Calculated properties

Compound  Space group  Method  Average distance from the Mg site to its 10 nearest neighbors [Å]
MgO4  P2/m  rVV10  2.273